According to HSE06@PBE, a 2D sheet of Bi2Br3Cl3 has a calculated band gap Eg of 4.01 eV.